Calculated properties

a-ZrNi (atomic ratio Zr:Ni = 77:23)
functional: r2SCAN meta-GGA
remark: a learned potential made the glass
dens.: 6.894 g/cm³
mean coordination: 12.4
bond length averaged over all bonds: 3.068 angstrom
formation energy per atom: -0.0955 eV per atom

melt-quenched amorphous AsTeSe (atomic ratio As:Te:Se = 10:13:77)
functional: r2SCAN+rVV10
remark: a learned potential made the glass
dens.: 4.521 g/cm³
Young's modulus: 13.8 GPa
mean coordination: 2.13
bond length averaged over all bonds: 2.445 angstrom
formation energy per atom: 0.0734 eV per atom

melt-quenched amorphous Hf–La–Sr–O (24.6 at.% Hf, 5.8 at.% La, 5.8 at.% Sr and 63.8 at.% O)
functional: r2SCAN+rVV10
remark: a learned potential made the glass
dens.: 7.901 g/cm³
Young's modulus: 113 GPa
mean cation coordination number: 6.36
bond length averaged over all bonds: 2.250 angstrom
formation energy per atom: -3.69 eV per atom

melt-quenched amorphous GeAsS (atomic ratio Ge:As:S = 21:21:58)
functional: r2SCAN+rVV10
remark: a learned potential made the glass
dens.: 3.058 g/cm³
Young's modulus: 18.4 GPa
mean coordination: 2.62
bond length averaged over all bonds: 2.276 angstrom
formation energy per atom: -0.195 eV per atom

melt-quenched amorphous Hf–Sr–O–N (34.4 at.% Hf, 4.7 at.% Sr, 36 at.% O and 25 at.% N)
functional: r2SCAN+rVV10
remark: a learned potential made the glass
dens.: 9.253 g/cm³
Young's modulus: 150 GPa
mean cation coordination number: 6.03
bond length averaged over all bonds: 2.199 angstrom
formation energy per atom: -2.85 eV per atom

melt-quenched amorphous Zr–Y–O (19.8 at.% Zr, 16.2 at.% Y and 64 at.% O)
functional: r2SCAN+rVV10
remark: a learned potential made the glass
dens.: 5.346 g/cm³
Young's modulus: 134 GPa
mean cation coordination number: 6.51
bond length averaged over all bonds: 2.212 angstrom
formation energy per atom: -3.75 eV per atom

amorphous Al27Mg25Si25P23 oxide
functional: r2SCAN+rVV10
remark: a learned potential made the glass
dens.: 2.695 g/cm³
Young's modulus: 86.4 GPa
mean cation coordination number: 4.32
bond length averaged over all bonds: 1.762 angstrom
formation energy per atom: -2.91 eV per atom

melt-quenched amorphous AsTeSe (atomic ratio As:Te:Se = 29:44:27)
functional: r2SCAN+rVV10
remark: a learned potential made the glass
dens.: 5.102 g/cm³
Young's modulus: 17.1 GPa
mean coordination: 2.33
bond length averaged over all bonds: 2.591 angstrom
formation energy per atom: 0.0551 eV per atom

melt-quenched amorphous Hf–Sr–O (23.7 at.% Hf, 14.5 at.% Sr and 61.8 at.% O)
functional: r2SCAN+rVV10
remark: a learned potential made the glass
dens.: 7.380 g/cm³
Young's modulus: 97.0 GPa
mean cation coordination number: 6.32
bond length averaged over all bonds: 2.289 angstrom
formation energy per atom: -3.59 eV per atom

a-CoNiB (atomic ratio Co:Ni:B = 40:33:27)
functional: r2SCAN meta-GGA
remark: a learned potential made the glass
dens.: 8.139 g/cm³
mean coordination: 11.8
bond length averaged over all bonds: 2.351 angstrom
formation energy per atom: -0.0217 eV per atom

melt-quenched amorphous GaAsTe (atomic ratio Ga:As:Te = 19:29:52)
functional: r2SCAN+rVV10
remark: a learned potential made the glass
dens.: 5.337 g/cm³
Young's modulus: 25.7 GPa
mean coordination: 2.89
bond length averaged over all bonds: 2.631 angstrom
formation energy per atom: -0.0765 eV per atom

melt-quenched amorphous Si–Sr–O–N (36.9 at.% Si, 1.9 at.% Sr, 31.8 at.% O and 29.3 at.% N)
functional: r2SCAN+rVV10
remark: a learned potential made the glass
dens.: 2.809 g/cm³
Young's modulus: 147 GPa
mean cation coordination number: 4.18
bond length averaged over all bonds: 1.785 angstrom
formation energy per atom: -1.98 eV per atom

melt-quenched amorphous Hf–Si–Al–O–N (20.7 at.% Hf, 12.3 at.% Si, 3.3 at.% Al, 49 at.% O and 14.6 at.% N)
functional: r2SCAN+rVV10
remark: a learned potential made the glass
dens.: 6.921 g/cm³
Young's modulus: 135 GPa
mean cation coordination number: 5.28
bond length averaged over all bonds: 1.981 angstrom
formation energy per atom: -2.92 eV per atom

melt-quenched amorphous GeSbSe (atomic ratio Ge:Sb:Se = 27:39:34)
functional: r2SCAN+rVV10
remark: a learned potential made the glass
dens.: 5.332 g/cm³
Young's modulus: 26.9 GPa
mean coordination: 3.01
bond length averaged over all bonds: 2.634 angstrom
formation energy per atom: -0.0270 eV per atom

melt-quenched amorphous AsSbTeSe (atomic ratio As:Sb:Te:Se = 9:19:65:7)
functional: r2SCAN+rVV10
remark: a learned potential made the glass
dens.: 5.678 g/cm³
Young's modulus: 19.5 GPa
mean coordination: 2.49
bond length averaged over all bonds: 2.812 angstrom
formation energy per atom: 0.0420 eV per atom

melt-quenched amorphous Zr–Ta–O (29.5 at.% Zr, 3.3 at.% Ta and 67.2 at.% O)
functional: r2SCAN+rVV10
remark: a learned potential made the glass
dens.: 5.782 g/cm³
Young's modulus: 130 GPa
mean cation coordination number: 6.47
bond length averaged over all bonds: 2.123 angstrom
formation energy per atom: -3.59 eV per atom